First-principles data

Crystal, Case, Functional, Shortest adsorbate–surface Al–O distance [Å], Largest-magnitude change in Al-Cl bond length on adsorption (signed) [Å]
AlCl3 adsorbed on α-cristobalite SiO2(101) with 4.9 Si-H per nm², "molecular adsorbate, areal density 0.61 nm⁻²", r2SCAN+rVV10, 1.98, 0.044